Hf1 N3 Nb1 Zr1 (space group C2, monoclinic) by DFT-PBEsol => density of states within about 0.4 eV of the Fermi level 0.339 states/eV per atom
Be4 La2 O10 Sc1 Y1 (space group P1, triclinic) by DFT (LDA) (remark: doubtful) => mean electron effective mass 2.63 m_e
Al1 N4 Sc1 Y2 (space group R3m, rhombohedral) by PET-OMAD-S (machine-learned potential) => shear modulus (Hill average) 110.2 GPa, Young's modulus (Hill average) 275.8 GPa, elastic constant C11 333.1 GPa, elastic constant C12 128.7 GPa, elastic constant C13 88.58 GPa, elastic constant C33 384.9 GPa
CoNiSi4 (space group P4/mmm) by DFT-PBEsol => lattice constant a 3.774 Å, lattice constant c 5.323 Å